Simulation summary

| crystal | system | method | remark | activation free energy at 25 °C (largest rise from the reactants or any earlier minimum) [kJ/mol] |
|---|---|---|---|---|
| Si–O bond cleavage in SiF3-OSi(OH)3 (a cluster model of SiO2) by H3PO4 in aqueous solution | 3 additional explicit water molecules, 1 M etchant, associative pathway, not the lowest path found | r2SCAN-D4/SMD//B3LYP-D4 | this method missed its lab check | 52.8 |
| silicon–fluorine bond hydrolysis in Si(OH)2F-F by liquid water | in pure water, 3 extra waters treated explicitly, associative pathway other than the most favorable one found | LC-ωPBE-D3(BJ)/SMD//B3LYP-D4 | this method missed its lab check | 49.3 |